Q: What does DFT (r2SCAN) give for interstitial B at the coincidence interface of NiAl(110) with O-terminated α-quartz SiO2(0001) (most stable site, one solute atom per 1.74 nm², matched at 15:8 surface cells, rotated by 30°, SiO2 strained by 2.9% and 0.8%) (remark: an idealized interface, with no sites tried inside the SiO2; the partner has distorted)?
A: The net atomic charge of the B solute (Bader) is 1.37 e.